DFT results

ωB97X-D3(BJ) gives the transition state of the gas-phase ligand exchange WF6 + BCl3 → WClF5 + BCl2F (singlet path, step 2 of 2) a modulus of the imaginary frequency ω‡ of 147 cm^-1 and a net Hirshfeld charge on the first reactant moiety of 0.06 e.
ωB97X-D3(BJ) predicts that the transition state of the gas-phase protolysis IrF6 + N2H4 → Ir(NH2NH)F5 + HF (doublet path, step 1 of 2) (remark: spin-contaminated) has a modulus of the imaginary frequency ω‡ of 725 cm^-1, a net Hirshfeld charge on the first reactant moiety of -0.65 e and an integrated spin density on the atoms of reactant 1 of 1.50.
ωB97X-V predicts that the transition state for the gas-phase ligand-exchange reaction WF₆ + AlI₃ → WF₅I + AlFI₂ (singlet path) has a modulus of the imaginary frequency ω‡ of 78 cm^-1 and a net Hirshfeld charge on the first reactant moiety of -0.03 e.
ωB97X-D3(BJ) gives the gas-phase silylation TS for TaCl₅ + SiH₄ → Ta(SiH₃)Cl₄ + HCl (singlet path) a modulus of the imaginary frequency ω‡ of 243 cm^-1 and a net Hirshfeld charge on the first reactant moiety of -0.01 e.
ωB97X-D3(BJ) predicts that the transition state of the gas-phase reaction Hf(N(CH3)2)4 + cyclo[CH2SiH2CH2SiH2] → Hf(CH2SiH2CH2SiH2N(CH3)2)(N(CH3)2)3 (singlet path; second reactant: a molecular model of a carbosilane ring of two Si; surface modeled: a low-k organosilicate) (remark: another of the model's groups binds in the highest saddle, which may lie too low) has a modulus of the imaginary frequency ω‡ of 148 cm^-1, a bond length d_Hf–Si of the additional bond between the two reacting species of 2.85 Å, a Hf-Si Mayer bond order (extra bond between the reactants) of 0.22, a bond length d_Hf–H of the additional bond between the two reacting species of 2.32 Å, a Hf-H Mayer bond order (extra bond between the reactants) of 0.20 and a net Hirshfeld charge on the first reactant moiety of 0.10 e.
ωB97X-D3(BJ) predicts that the transition state of the gas-phase reaction H2O + cyclo[OSiH2OSiH2] → HOSiH2OSiH2OH (singlet path; second reactant: a molecular model of a siloxane ring of two Si; surface modeled: silica) has a modulus of the imaginary frequency ω‡ of 584 cm^-1 and a net Hirshfeld charge on the first reactant moiety of 0.20 e.
ωB97X-D3(BJ) predicts that the transition state of the gas-phase reaction Ru(C2H5)Cp(CO)2 + cyclo[CH2SiH2CH2SiH2] → Ru(CH2SiH2CH2SiH2CH2CH3)Cp(CO)2 (singlet path, step 2 of 2; second reactant: a molecular model of a carbosilane ring of two Si; surface modeled: a low-k organosilicate) has a modulus of the imaginary frequency ω‡ of 107 cm^-1 and a net Hirshfeld charge on the first reactant moiety of 0.18 e.
ωB97X-D3(BJ) gives the transition state for the gas-phase ligand-exchange reaction IrF₆ + BH₃ → IrHF₅ + BH₂F (quartet path, step 2 of 2) a modulus of the imaginary frequency ω‡ of 710 cm^-1, a bond length d_F–B of the additional bond between the two reacting species of 1.60 Å, a F-B Mayer bond order (extra bond between the reactants) of 0.57, a net Hirshfeld charge on the first reactant moiety of -0.05 e and an integrated spin density on the atoms of reactant 1 of 2.28.